First-principles data

According to TM, ordered PbGe₀.₂₅Sn₀.₇₅ [P4̄3m] has a cell volume per atom of 36.2 A^3/atom.